With r2SCAN and r2SCAN+rVV10, we obtain for Ag2In2TeS3 in C2 (remark: signs depend on the cell's orientation) an ionic contribution to the electro-optic coefficient r43 of -1.38 pm/V, an ionic contribution to the electro-optic coefficient r32 of -1.34 pm/V, an ionic contribution to the electro-optic coefficient r41 of -1.18 pm/V, an ionic contribution to the electro-optic coefficient r63 of -1.03 pm/V, an ionic contribution to the electro-optic coefficient r52 of -0.97 pm/V and an ionic contribution to the electro-optic coefficient r12 of 1.64 pm/V. Calculations on SiP₂Se₆ in R3 with r2SCAN and r2SCAN+rVV10 (remark: signs depend on the cell's orientation) yield an ionic contribution to the electro-optic coefficient r22 of 0.45 pm/V, an ionic contribution to the electro-optic coefficient r33 of 0.00 pm/V, an ionic contribution to the electro-optic coefficient r41 of 0.44 pm/V, an ionic contribution to the electro-optic coefficient r11 of 0.08 pm/V, an ionic contribution to the electro-optic coefficient r13 of -0.06 pm/V and an ionic contribution to the electro-optic coefficient r51 of -0.01 pm/V. With r²SCAN, we obtain for SrAlON in Pca2₁ (remark: signs depend on the cell's orientation) an ionic contribution to the electro-optic coefficient r33 of -0.56 pm/V, an ionic contribution to the electro-optic coefficient r42 of 0.84 pm/V, an ionic contribution to the electro-optic coefficient r23 of 0.43 pm/V, an ionic contribution to the electro-optic coefficient r51 of -0.78 pm/V and an ionic contribution to the electro-optic coefficient r13 of -0.47 pm/V. With r²SCAN, we obtain for SrCa₂WN₄ (strontium calcium tungsten nitride) in Pmn2₁ (remark: signs depend on the cell's orientation) an ionic contribution to the electro-optic coefficient r33 of 2.00 pm/V, an ionic contribution to the electro-optic coefficient r13 of -1.01 pm/V, an ionic contribution to the electro-optic coefficient r23 of -0.88 pm/V, an ionic contribution to the electro-optic coefficient r51 of -0.35 pm/V and an ionic contribution to the electro-optic coefficient r42 of -0.12 pm/V. With r²SCAN, we obtain for c-Zr3N4 in I-43d (remark: signs depend on the cell's orientation) an ionic contribution to the electro-optic coefficient r41 of 1.34 pm/V. Calculations on ZnGeSe2 in P3m1 with r2SCAN and r2SCAN+rVV10 (remark: signs depend on the cell's orientation) yield an ionic contribution to the electro-optic coefficient r51 of 9.46 pm/V, an ionic contribution to the electro-optic coefficient r33 of 3.46 pm/V, an ionic contribution to the electro-optic coefficient r22 of -5.45 pm/V and an ionic contribution to the electro-optic coefficient r13 of 2.45 pm/V. With r2SCAN and r2SCAN+rVV10, we obtain for WMo₃Se₂S₆ in P6̄m2 (remark: signs depend on the cell's orientation) an ionic contribution to the electro-optic coefficient r22 of -0.02 pm/V. With r2SCAN and r2SCAN+rVV10, we obtain for Sr₂Ca₂BiSbO in I4mm (remark: signs depend on the cell's orientation) an ionic contribution to the electro-optic coefficient r13 of 1.17 pm/V, an ionic contribution to the electro-optic coefficient r51 of 0.09 pm/V and an ionic contribution to the electro-optic coefficient r33 of 0.24 pm/V.